Computed values

With HSE, we obtain for an O vacancy with added NH near the interface of SiO2 on Si(001) (model 2) (0.8 Å into the Si from interface 1) (remark: one site in one model; shallow levels aren't counted) a stable charge state throughout the Si band gap of 0.00 e.
Calculations on an O atom (bonded to 1 In, 1 Ga and 1 Zn at 1.83 to 2.25 Å) in a-InGaZnO (In:Ga:Zn = 3:2:1) (defect-free, quenched sample 4) with r²SCAN (remark: such values missed their lab check; a learned potential made the glass) yield a C_Q(¹⁷O) of 5.19 MHz and a quadrupole asymmetry parameter η of 0.51.
With B3LYP-D4/C-PCM, we obtain for the first intermediate in the aqueous cleavage of the Si-O bond of SiH(OSiH3)2-OSiH3 (a cluster model of hydrogen silsesquioxane) by HF2⁻ (3 further explicit waters, etchant at 1 mol/L, associative path; at this point: adduct) an interatomic distance r(Si-O) for the bond to the departing group of 1.757 angstrom, a length of the new Si-F bond of 1.809 angstrom and an angle between the newly bound group and the leaving group at the reaction center of 177 °.
With rev-vdW-DF2, we obtain for CH3 on the (0001) face of ruthenium precovered by 1,3-cyclohexadiene at 1.9 per nm² (1.59 nm² cell, chd: 1,3-cyclohexadiene) (remark: this method missed its lab check on clean surfaces; the clean surface's cell may differ in width) an adsorption energy difference from the bare surface (positive if weaker) of 0.19 eV.
Calculations on the aqueous-phase silicon–carbon bond oxidation of Si(OH)2F-CH3 (a model cluster for a low-dielectric-constant organosilicate) with H2O2 as the oxidant (3 further explicit waters, etchant at 1 mol/L, an alternative to the lowest path found, multistep oxidation) with ωB97M-V/C-PCM//B3LYP-D4 (remark: this method missed its lab check; probably too high, as this functional overestimates saddles with a long O-O bond) yield a ΔG‡ at 25 °C (maximum rise in G from the reactants or any prior minimum) of 163.2 kJ/mol.
With HISS, we obtain for a Si vacancy with 2 N in place of 2 C beside it near the interface of SiO2 on the polar faces of 4H-SiC (3.2 Å into the 4H-SiC from interface 1, the Si face, (0001), of 4H-SiC against SiO2) (remark: one site in one model; the defect moves or rebonds away from this site; a broken-symmetry spin state; not checked against measurements) a passivation reaction energy (negative if exothermic) exchanging atoms with N2 molecules and graphite (Fermi level at mid-gap of 4H-SiC) of -6.22 eV.
With PBE0-D3(BJ) on r2SCAN+rVV10 geometries, we obtain for the reaction Ta-O + HCl → Ta-Cl + H-O of one molecule with one Ta-O bond in amorphous Ta2O5 (at one 1.93 Å bond picked as typical, with the attacked Ta bonded to 5 O, and the leaving O to 2 Ta at an angle of 135° to the bond) (remark: a learned potential made the glass) a theoretical zone-centre energy gap of the cell prior to the molecule's arrival of 5.48 eV.
Calculations on S(Zn) in zinc-blende ZnS [No. 216] (net spin 0 μB at charge 0 and 1 μB at charge -1) with HSE (remark: one vibration describes it poorly; such values missed their lab check) yield a Huang-Rhys parameter for charge state 0, from the relaxed geometry of charge state -1 of 53, an energy of the effective phonon mode at charge 0, 1D configuration coordinate for the 0/-1 transition of 17 meV, a Huang-Rhys parameter for charge state -1, from the relaxed geometry of charge state 0 of 76, an energy of the effective phonon mode at charge -1, 1D configuration coordinate for the 0/-1 transition of 16 meV and an emission linewidth at 0 K for hole capture by the -1 charge state of 0.25 eV.
With r2SCAN on HSE06 geometries, we obtain for Lu(Hf) in polar orthorhombic HfO2 [No. 29] (charge +1, spin 1, about C1 symmetry) (remark: a lower, rearranged state exists; the electron may be partly the host's own) an integrated spin density summed over all Hf sites of -0.08 electrons, an integrated spin density summed over all Lu sites of 0.01 electrons and an integrated spin density summed over all O sites of 2.06 electrons.
Calculations on an N atom (in C6H18N3Ta; bonded to 2 C and Ta; one of 3 alike) of the adsorbed product of the step O-H* + O-Ta(NMe2)4* → (O)2Ta(NMe2)3* + HNMe2 (earlier: Ta(NMe2)5 binds at O-H and loses NMe2 as HNMe2) on a-SiO2 with OH coverage of 4.1 nm⁻² (coverage 0.69 per nm²) with HSE06 ΔSCF on r2SCAN+rVV10 geometries (remark: not checked against measurements; one small patch, and a learned potential made the glass; the surface is metastable, as it has a lower form; the product may have lower forms) yield a N 1s core-level shift vs. N bonded to 2 C and Ta in gas-phase Ta(NMe2)5, averaged over 5 such atoms of 0.84 eV.
Calculations on gaseous InMe2(nPr) (name: dimethyl(propyl)indium) with binary-encounter-Bethe (BEB) theory on G0W0 levels//ωB97X-D3(BJ) (remark: not checked against measurements) yield a σ_ion (total, electron impact, 70 eV) of 20.6 Å², a σ_ion (total, electron impact, 100 eV) of 19.9 Å², a σ_ion (total, electron impact, 200 eV) of 15.8 Å², a σ_ion (total, electron impact, 500 eV) of 9.33 Å² and a σ_ion (total, electron impact, 1000 eV) of 5.68 Å².
With LAK on r2SCAN geometries, we obtain for an In atom (bonded to 6 O; 3.46 Å from the defect) at interstitial H (charge +1; as a hydroxyl; nearest metals Ga at 2.6 Å, In at 2.7 Å, In at 2.8 Å, In at 2.8 Å and Ga at 3.1 Å) in non-crystalline In-Ga oxide of metal composition In:Ga = 2:1 (remark: such values missed their lab check, which had only other elements; a learned potential made the glass) a ¹¹⁵In quadrupolar coupling constant C_Q of 300 MHz.
With HSE06 (relaxed in HSE06), we obtain for interstitial hydrogen in amorphous indium silicon oxide (In:Si = 5:1) (155-atom sample no. 1, Fermi level at the conduction band minimum, against ½H2) (remark: a learned potential made the glass; not checked against measurements) a minimum formation energy among the sites for charge +1 of -1.17 eV and a formation energy E_f at the most favorable site for charge -1, with the -1 state restricted to the hydride of 0.59 eV.
Calculations on the gas-phase protolysis Sc(Me-amd)Cp2 + CH3OH → Sc(CH3O)Cp2 + HMe-amd (HMe-amd: N,N'-dimethylacetamidine, Me-amd: N,N'-dimethylacetamidinate) with ωB97M-V//ωB97X-D3(BJ) yield a quantum tunnelling correction factor at 100 °C from the Eckart model for the highest transition state of 1, a quantum tunnelling correction factor at 200 °C from the Eckart model for the highest transition state of 1, a quantum tunnelling correction factor at 300 °C from the Eckart model for the highest transition state of 1 and a quantum tunnelling correction factor at 400 °C from the Eckart model for the highest transition state of 1.
With HSE06 on r2SCAN geometries, we obtain for an H that isn't a hydroxyl's at an O vacancy holding one H (charge 0; with one electron trapped on metals) in amorphous InGaZnO4 of low density (5.24 g/cm³) (remark: not checked against measurements; a learned potential made the glass; such forms are almost never the stable ones; some sites may ionize in a larger cell; some sites aren't minima in HSE06; some sites have a separate and much higher structure than the next lower charge's) a ¹H hyperfine Fermi contact term (29-site average) of 53 MHz, a lowest ¹H A_iso among 29 sites of 4.0 MHz, a highest ¹H isotropic hyperfine coupling A_iso among 29 sites of 335 MHz, a 1σ scatter of the ¹H Fermi contact coupling over 29 sites of 66 MHz, an isotropic ¹H hyperfine constant averaged over the 4 sites coordinated by 1 Ga of 28 MHz and an isotropic ¹H hyperfine constant averaged over the 3 sites coordinated by 2 Ga of 54 MHz.
Calculations on surface-bound CH3CHCH2 on aluminum-terminated NiAl(100) with RPBE//rev-vdW-DF2 (remark: the same calculation in rev-vdW-DF2 missed its lab check on binding energies) yield an adsorption Gibbs free energy ΔG_ads(T, p) at T = 200 °C and p = 10 Pa, harmonic approximation of 0.29 eV, an adsorption Gibbs free energy ΔG_ads(T, p) at T = 300 °C and p = 10 Pa, harmonic approximation of 0.56 eV and an adsorption Gibbs free energy ΔG_ads(T, p) at T = 400 °C and p = 10 Pa, harmonic approximation of 0.82 eV.
With r2SCAN+rVV10, we obtain for the reaction In(CH3)2* → InCH3* + CH3* (decomposition of an adsorbed fragment; the group's CH3 moves to a surface Ga atom that is three or more bonds from its site, and its In atom bonds to a surface Ga atom that is three or more bonds from its site) at two bonded surface atoms (Ga-CH3 and P-In(CH3)2) on GaP (110) surface, otherwise clean (1.25 nm² cell) a ZPE correction to Ea of 0.00 eV and a change in the calculated reaction energy on including ZPE of 0.01 eV.
Calculations on Zn(Si) in zinc-blende GeSi (ordered model, charge -2) with PBEsol (partly with r2SCAN force constants) + T-matrix (remark: not checked against measurements; the real, disordered material conducts heat much less well) yield a lowest-lying phonon scattering resonance frequency, phase-shift derived, sharp or broad of 2.1 THz.
With rev-vdW-DF2, we obtain for CH2 adsorbed on the Ir(211) surface precovered with 8.2 × 10^14 CH3/cm² (1.09 nm² cell) (remark: the layer rearranges into a higher form than its reference, and a lower one may exist) a shortest C–Ir bond length between adsorbate and surface of 2.01 angstrom and a length of the C–H bond in the adsorbed state of 1.10 angstrom.
Calculations on a C atom (in C8H11O2Si; bonded to 3 H and O; one of 2 alike) of the adsorbed product of the step O-H* + SiPh(OMe)3 → O-SiPh(OMe)2* + MeOH on hydroxylated α-Al2O3(0001), with 15.3 bridging OH per nm² (coverage 0.73 per nm²) with r2SCAN ΔSCF on r2SCAN+rVV10 geometries (remark: not checked against measurements; the product may have lower forms) yield an initial-state part of the C 1s shift (relative to C bonded to 3 H and O in gaseous SiPh(OMe)3) of -0.06 eV.
Calculations on Pd migration by the vacancy mechanism in Mo3Si [Pm-3n] (on Mo's site, paired with a vacancy of Mo) with PBEsol on r2SCAN geometries (remark: not checked against measurements; an upper bound; activation energies built on it missed their lab check) yield a migration energy along [010] of 3.09 eV, an upper bound on the migration barrier for three-dimensional diffusion of 3.28 eV and an energy of the highest solute–vacancy exchange transition state above the lowest-energy solute–vacancy pair of 1.83 eV.
Calculations on Al on Mg's site in MgZnSe2 [P-4m2] (an ordered alloy) with HSE (remark: this method missed its lab check) yield a highest thermodynamically stable charge state of 1 e and a lowest stable charge state q of 0.00 e.
Calculations on Tc on Ga's site in beta-Ga2O3 [C2/m] (charge +2, spin 1, on the Ga site with 6 O at a mean 2.00 Å, about C1 symmetry, nucleus: Ga with 4 O at 1.81 to 1.91 Å, 3.41 Å from the atom with the most spin) with DD-PBE0 on HSE06 geometries yield an e²qQ/h for ⁶⁹Ga of 31.9 MHz and a spin density integrated over the atom's Voronoi cell of 0.005 electrons.
Calculations on V_O near an interface of ZrO2/SiO2/Si(001) (4.7 Å into the amorphous ZrO2 from interface 3, the second interface of SiO2 with ZrO2, at a site bonded to 3 Zr) with HSE (remark: one site in one model; a metastable level; this method missed its lab check) yield an ε_vert(+1→0) − EV(Si) of 1.26 eV, a relaxation energy after the vertical transition from charge +1 to 0 of 0.74 eV and a mass-weighted distortion ΔQ (+1/0) of 3.3 amu^½ Å.
With r2SCAN+rVV10, we obtain for a cluster of 2 aluminum atoms on an octahedrally coordinated (1T) SnS2 monolayer (lowest form found, unreacted with the surface) (remark: this method missed its lab check; the intact adatom is only metastable; rests on an intact structure that is metastable against reacting with the surface) a −E_form per atom of the adsorbed cluster, relative to isolated adatoms (positive = stable) of 0.07 eV and a dissociation energy for loss of one atom as an isolated adatom of 0.15 eV.
Calculations on Mn substituting for Sc at the coincidence interface of Al3Sc(111) with Ru(0001) (one solute atom per 0.87 nm², matched at 3:13 surface cells, rotated by 16.1°, Ru strained by 2.7% and 2.7%) with r²SCAN (remark: not checked against measurements; an idealized interface, with no sites tried inside the Ru; the conductor would break within itself first) yield an E_seg^FS from substitutional bulk Al3Sc to the Ru fracture surface (negative = favorable) of 0.79 eV.
With RPBE on r2SCAN geometries, we obtain for Sn diffusion by exchange with a vacancy in titanium silicide TiSi2 [No. 63] (on Si's site, paired with a vacancy of Si, axes a < c < b, rich limits set by the pure elements or spontaneous vacancies, ignoring other compounds) (remark: the same calculation in r2SCAN missed its lab check; diffusion in real samples may be far faster) a Q with thermal equilibrium vacancies (Ti-rich limit) of 0.48 eV and a Q with thermal equilibrium vacancies (Si-rich limit) of 1.17 eV.
Calculations on Mn(Hf) in hafnium carbide HfC [No. 225] (rich limits set by the pure elements or spontaneous vacancies, ignoring other compounds) with optB86b-vdW on r2SCAN geometries (remark: not checked against measurements) yield a heat of solution of bulk manganese at the Hf-rich limit of 3.07 eV and a heat of solution of bulk manganese at the C-rich limit of 1.65 eV.
With rev-vdW-DF2, we obtain for CH3NCH2 adsorbed on Si-terminated TaSi2(10-12) precovered with 11.8 Si per nm² (1.53 nm² cell) a net QTAIM charge on the adsorbate of -1.30 e, an adsorption-induced work function shift Δφ of -0.43 eV and a highest adsorbate normal-mode frequency (harmonic approximation) of 3002 1/cm.
Calculations on an O atom (bonded to 3 In; 2.70 Å from the defect) at an O vacancy holding two H (charge 0; as two H on metals; the missing O was bonded to 3 In; nearest metals In at 2.1 Å, In at 2.2 Å, In at 2.2 Å, In at 3.0 Å and In at 3.4 Å) in a-InGaZnO (In:Ga:Zn = 4:1:1) with r²SCAN (remark: such values missed their lab check; a learned potential made the glass) yield a C_Q(¹⁷O) of 4.22 MHz and a quadrupole asymmetry parameter η of 0.34.
With scalar-relativistic PBE0, we obtain for a neutral Lu atom interacting with a neutral Hg atom in vacuum (lowest electronic state found, relative to the separate atoms) (remark: not checked against measurements) a two-body interaction energy at 1 Å separation of 307.1 eV, a two-body interaction energy at 1.1 Å separation of 193.4 eV, a two-body interaction energy at 1.2 Å separation of 124.6 eV, a two-body interaction energy at 1.3 Å separation of 81.68 eV, a two-body interaction energy at 1.4 Å separation of 54.31 eV and a two-body interaction energy at 1.5 Å separation of 36.55 eV.
With HSE, we obtain for Rh on Sr's site in cubic SrTiO3 [Pm-3m] (remark: less sure for a partly filled d or f shell; a charge may not be stable; the host's gap is unsure) a (3+/2+) thermodynamic transition level above the valence band edge of 0.29 eV and a (3+/2+) thermodynamic transition level below the conduction band edge of 3.04 eV.